Calculated properties

We ran BEEF-vdW on rev-vdW-DF2 geometries on an ordered monolayer of the carboxylic acid C12H22O2 (R-COOH → RCOO* + H*, R = undec-10-enyl, H* on a surface anion) on bare rutile TiO2(110) (remark: not checked against measurements; sensitive to the slab's thickness; a small difference, which magnifies errors; at one density or more, protons moved, so the layer isn't quite the equation's product) and found that its incremental reaction energy per added molecule (2.61 → 3.49 nm⁻², negative if exothermic) is -1.7 eV.
We ran rev-vdW-DF2 on an ordered monolayer of the phosphonic acid C6H7O3P (R-PO(OH)2 → RPO3H* + H*, R = phenyl, H* on a surface anion) on bare rutile SnO2(110) (remark: not checked against measurements; sensitive to the slab's thickness; a small difference, which magnifies errors; at one density or more, not every molecule is bonded to the surface; at one density or more, protons moved, so the layer isn't quite the equation's product; at one density or more, a proton has passed between the heads, so the equation gives their average form) and found that its incremental reaction energy per added molecule (3.11 → 4.66 nm⁻², negative if exothermic) is -1.2 eV.
When an ordered monolayer of the amine C10H6F17N (R-NH2 → RNH2*, R = 1H,1H,2H,2H-perfluorodecyl) on clean monoclinic ZrO2(-111) is calculated with optB88-vdW on rev-vdW-DF2 geometries (remark: not checked against measurements; a small difference, which magnifies errors), the incremental reaction energy per added molecule (2.25 → 3.38 nm⁻², negative if exothermic) is -1.8 eV.